At the r2SCAN level, an Al3PAs2(100) slab [I-4m2, No. 119] (8.0 Å slab) shows a surface energy σ of 0.91 J m-2.
At the PBE level, an AgPS3(110) slab [C2/m, No. 12] (11.3 Å slab) shows an electron affinity (EA) of 4.28 eV.
At the HSEsol level, the (11-20) surface of ScY2AlO6 [P-6m2] (7.1 Å film) shows an electron affinity (EA) of 1.54 eV.
According to HSE06@PBE, antifluorite K2S has a calculated E_gap of 3.22 eV.